DFT results

crystal; symmetry; case; functional; remark; result
sapphire (Al₂O₃); -; carbon atom occupying an aluminum lattice site adjacent to a calcium atom occupying an aluminum lattice site, ground-state configuration in each charge state; HSE06; "the supercell may bias an open shell's anisotropy; not checked against measurements"; "strain derivative of the defect formation energy, dE_f/dε, for biaxial tension in the (001) plane, q = -1, EF at the VBM -558 meV/%; dE_f/dε for uniaxial stress ∥ [100] (ε > 0 in tension, q = -1, EF = E_VBM, min. over orientations) -281 meV/%; strain coefficient of the formation energy (tension positive) for uniaxial loading along [100] with free lateral relaxation, most positive over orientations, charge -1, Fermi level at EV -153 meV/%"
alpha-quartz SiO₂; P3₂21; gallium atom occupying a silicon lattice site adjacent to an interstitial copper atom, ground-state configuration in each charge state; HSE06; "the supercell may bias an open shell's anisotropy; not checked against measurements"; "strain derivative of the defect formation energy, dE_f/dε, for biaxial tension in the (001) plane, q = +1, EF at the VBM -85 meV/%; dE_f/dε for uniaxial stress ∥ [100] (ε > 0 in tension, q = +1, EF = E_VBM, min. over orientations) -83 meV/%; strain coefficient of the formation energy (tension positive) for uniaxial loading along [100] with free lateral relaxation, most positive over orientations, charge +1, Fermi level at EV -17 meV/%"
ZrHfO₄; Pc; carbon atom occupying an oxygen lattice site adjacent to a magnesium atom occupying a hafnium lattice site, alloy with ordered site occupancies, energetically preferred defect structure taken separately for each charge; r2SCAN; "the supercell may bias an open shell's anisotropy; not checked against measurements"; "strain derivative of the defect formation energy, dE_f/dε, for biaxial tension in the (001) plane, q = -1, EF at the VBM -5 meV/%; linear coefficient of E_f(ε) for uniaxial stress in the [100] direction, ε > 0 in tension, charge state -1, εF at the VBM 66 meV/%"
baddeleyite-type HfO₂; -; sulfur atom occupying an oxygen lattice site adjacent to a tantalum atom occupying a hafnium lattice site, ground-state configuration in each charge state; r2SCAN; "the supercell may bias an open shell's anisotropy; not checked against measurements"; "rate of change of formation energy with (001) in-plane biaxial tensile strain at charge 0 -242 meV/%; dE_f/dε (uniaxial stress ∥ [100], tensile ε > 0, q = 0) -17 meV/%"
beta-Ga₂O₃; -; calcium atom occupying a gallium lattice site adjacent to a titanium atom occupying a gallium lattice site, ground-state configuration in each charge state; HSE06; "the supercell may bias an open shell's anisotropy; not checked against measurements"; "strain derivative of the defect formation energy, dE_f/dε, for biaxial tension in the (001) plane, q = +1, EF at the VBM -248 meV/%; linear coefficient of E_f(ε) for uniaxial stress in the [100] direction, ε > 0 in tension, charge state +1, εF at the VBM -54 meV/%"
monoclinic ZrO2; P21/c; N on O's site next to Ti on Zr's site, in its lowest form at each charge; DD-r²SCAN; "the supercell may bias an open shell's anisotropy; not checked against measurements"; "strain derivative of the defect formation energy, dE_f/dε, for biaxial tension in the (001) plane, q = +2, EF at the VBM 126 meV/%; linear coefficient of E_f(ε) for uniaxial stress in the [100] direction, ε > 0 in tension, charge state +2, εF at the VBM 55 meV/%"